First-principles data

reaction Ir(EtCp)* + H* → Ir* + EtCpH* on Si-terminated IrSi(011) (axes b < a < c), EtCpH: 1-ethylcyclopentadiene
functional: optB88-vdW//rev-vdW-DF2
remark: the same calculation in rev-vdW-DF2 missed its lab check; the saddle is only one stage's, and another may be higher; a much lower path may exist; DFT didn't follow the whole path
activation energy relative to the separately adsorbed reactants: 2.40 eV

gaseous OsH4, name: osmium tetrahydride
functional: binary-encounter-Bethe (BEB) theory on Hartree-Fock orbitals with an ωB97M-V threshold
remark: not checked against measurements; Hartree-Fock's electronic state may differ from DFT's
total electron ionization (EI) cross-section maximum: 8.19 Å²
peak position of the electron-impact ionization cross section: 67 eV

reaction CH2SiH3(g) + e⁻ → SiH3CH(g) + H⁻(g), parent molecule: silylmethyl radical
functional: r²SCAN-D4//ωB97X-D3(BJ)
remark: not checked against measurements
0 K thermochemical threshold energy: 3.64 eV

gas-phase reaction NbO(NMe2)3 → Nb(O)H(NMe2)2 + MeN=CH2
functional: transition-state theory on PBE0-D3(BJ)
remark: not checked against measurements; the saddle lies below the separated products
log10(k∞/s⁻¹) at 200 °C: -8.3
log10(k∞/s⁻¹) at 300 °C: -4.5
log10(k∞/s⁻¹) at 400 °C: -1.9